Simulation summary

When Cl interstitial at the 60° 1/2⟨110⟩ dislocation in Ir (Fm-3m, no. 225) (slip vector 1/2⟨110⟩ on (111), line sense along ⟨110⟩, one defect per 8.1 Å of dislocation length) is calculated with RPBE on PBEsol geometries (remark: the same calculation in r2SCAN missed its lab check in other metals), the segregation energy to the dislocation, sign chosen so that positive means attraction is 5.38 eV. We ran HSE06 on r2SCAN geometries on H on an interstitial site at the Shockley partial with a 30° angle between Burgers vector and dislocation line in Ge (Fd-3m, no. 227) (Burgers vector 1/6⟨112⟩, line along ⟨110⟩, glide plane (111), core structure: glide set, with its core atoms paired along the line, one defect per 16.1 Å of line) (remark: the same calculation in r2SCAN missed its lab check in Si; an electronic state is unsure) and found that its binding energy to the dislocation (positive = attractive) at a Fermi level 0.11 eV above the VBM is 0.62 eV and its binding energy to the dislocation (positive = attractive) at a Fermi level 0.61 eV above the VBM is 0.86 eV. We ran r2SCAN on Cu_i at the As-terminated core of the 90° Shockley partial in GaAs (F-43m, no. 216) (Burgers vector 1/6⟨112⟩, line along ⟨110⟩, glide plane (111), core structure: glide set, with the double-period reconstruction, one defect per 16.0 Å of line) (remark: this method missed its lab check in Si; includes the potential of a charged line, which depends on the cell) and found that its segregation energy from the bulk (charge state +1) to the dislocation core (charge state -1), Fermi level at mid-gap, sign chosen so that positive means attraction is 1.13 eV and its segregation energy to the dislocation for charge state +1, sign chosen so that positive means attraction is 0.21 eV. We ran HSE06 on r2SCAN geometries on Ni on Ga's site at the threading mixed (a+c) dislocation in GaN (P63mc) (Burgers vector 1/3⟨11-23⟩, line along [0001], glide plane (1-100), lowest core structure found, one defect per 10.4 Å of line) (remark: the same calculation in r2SCAN missed its lab check in Si; may not be converged with the cell's size; the clean core glided as it trapped holes) and found that its binding energy to the dislocation (positive = attractive) at a Fermi level 1 eV above the VBM is 1.39 eV and its binding energy to the dislocation (positive = attractive) at a Fermi level 2.79 eV above the VBM is 1.42 eV. When Cu on Al's site at the 1/2⟨110⟩ edge dislocation in Al (Fm-3m) (Burgers vector 1/2⟨110⟩, line along ⟨112⟩, glide plane (111), one defect per 9.8 Å of line) is calculated with r2SCAN on PBEsol geometries (remark: this method missed its lab check), the segregation energy to the dislocation, sign chosen so that positive means attraction is 0.23 eV. When Pd substituting for Ru at an ⟨a⟩-type edge dislocation on the prismatic plane in Ru (P63/mmc, no. 194) (b = 1/3⟨11-20⟩, line direction [0001], slip plane (1-100), one defect per 8.5 Å of dislocation line) is calculated with PBEsol (remark: the same calculation in r2SCAN missed its lab check in other metals), the segregation energy to the dislocation, sign chosen so that positive means attraction is 0.81 eV. When Cr on Cu's site at the 1/2⟨110⟩ edge dislocation in Cu (Fm-3m) (Burgers vector 1/2⟨110⟩, line along ⟨112⟩, glide plane (111), one defect per 8.7 Å of line) is calculated with PBEsol (remark: the same calculation in r2SCAN missed its lab check), the segregation energy to the dislocation, sign chosen so that positive means attraction is 0.13 eV. We ran r2SCAN on RPBE geometries on Mo on Ni's site at the 1/2⟨110⟩ edge dislocation in Ni (Fm-3m) (Burgers vector 1/2⟨110⟩, line along ⟨112⟩, glide plane (111), one defect per 8.7 Å of line) (remark: this method missed its lab check) and found that its segregation energy to the dislocation, sign chosen so that positive means attraction is 0.40 eV.